First-principles data

LAK on r²SCAN geometries predicts that a Ga atom (neighbours O at 1.83, 1.84 and 1.89 Å; nearest metal Zn at 2.99 Å; 1.81 Å from the defect) with the most spin in its sphere at an O vacancy (charge +1; the missing O was bonded to 1 In, 2 Ga and 1 Zn; nearest metals Ga at 1.8 Å, Ga at 1.9 Å, In at 2.7 Å, Zn at 2.9 Å and Zn at 3.7 Å) in InGaZnO4 (amorphous, low density, 5.24 g/cm³) (remark: a learned potential made the glass; this form is never the stable one in HSE06) has a s contribution to the local spin moment in the PAW sphere of 0.095 electrons, an α minus β p-electron population in the atom's PAW sphere of 0.103 electrons and a d-orbital spin population in the atom's PAW sphere of 0.003 electrons.